Relaxed structures from a DFT study of cleavage through a sheet of As on Si sites in the (111) plane of Si (Fd-3m); 3.9 As per nm² or 1 per 2 primitive cells of the plane, neutral cell, cut between atomic planes 2.36 Å apart

They can include metastable forms, forms that only their symmetry keeps from distorting, and reference structures, such as a clean host or a free molecule. Many lattices were held, and may come from another functional. Learned potentials proposed many of the starting structures, and made any amorphous part.

A slab (1 As and 23 Si atoms), relaxed in r2SCAN with the first 8 atoms held:
24
Lattice="3.8467 0 0 0 6.6626 0 0 0 29" pbc="T T F"
Si 3.845 0 12.532
Si 1.921 3.331 12.532
Si 1.921 1.11 13.317
Si 3.845 4.442 13.317
Si 1.921 1.11 15.672
Si 3.845 4.442 15.672
Si 3.845 2.221 16.458
Si 1.921 5.552 16.458
Si 3.845 1.158 5.845
Si 1.921 0.034 6.323
Si 1.921 4.52 7.117
Si 3.845 3.128 7.163
Si 1.921 5.482 9.34
Si 3.845 2.288 9.398
Si 3.845 6.656 10.077
Si 1.921 3.319 10.249
Si 3.845 2.233 18.809
Si 1.921 5.56 18.825
Si 3.845 0.016 19.585
Si 1.921 3.338 19.596
Si 3.845 6.635 21.928
Si 1.921 3.229 21.972
Si 3.845 4.372 22.567
As 1.921 1.038 22.976

A slab (1 As and 23 Si atoms, net moment 1 μB), relaxed in r2SCAN with the first 8 atoms held:
24
Lattice="3.8467 0 0 0 6.6626 0 0 0 29" pbc="T T F"
Si 3.845 0 12.532
Si 1.921 3.331 12.532
Si 1.921 1.11 13.317
Si 3.845 4.442 13.317
Si 1.921 1.11 15.672
Si 3.845 4.442 15.672
Si 3.845 2.221 16.458
Si 1.921 5.552 16.458
Si 3.843 1.153 5.851
Si 1.92 0.027 6.322
Si 1.919 4.514 7.116
Si 3.842 3.125 7.163
Si 1.92 5.482 9.338
Si 3.844 2.287 9.398
Si 3.843 6.654 10.077
Si 1.92 3.318 10.249
Si 0 2.226 18.804
Si 1.923 5.555 18.825
Si 0 0.013 19.598
Si 1.923 3.325 19.592
Si 0.003 0.044 21.949
Si 1.925 3.292 21.954
Si 0.002 4.449 22.627
As 1.926 1.11 22.988

A periodic cell of the crystal with a sheet of the guest (1 As and 23 Si atoms), relaxed in r2SCAN with its height free:
24
Lattice="3.8467 0 0 0 6.6626 0 0 0 18.8639" pbc="T T T"
Si 1.922 1.124 1.244
Si 3.846 4.459 1.197
Si 3.846 2.243 1.969
Si 1.922 5.56 1.975
Si 3.846 2.229 4.327
Si 1.922 5.567 4.328
Si 3.846 0.009 5.111
Si 1.922 3.343 5.106
Si 3.846 0.005 7.467
Si 1.922 3.335 7.463
Si 1.922 1.114 8.249
Si 3.846 4.444 8.246
Si 1.922 1.108 10.605
Si 3.846 4.438 10.601
Si 3.846 2.217 11.387
Si 1.922 5.546 11.38
Si 3.846 2.223 13.744
Si 1.922 5.547 13.741
Si 1.922 3.328 14.523
Si 3.846 6.662 14.506
Si 3.846 6.574 16.841
Si 1.922 3.415 16.865
As 1.922 1.127 17.687
Si 3.846 4.417 17.723
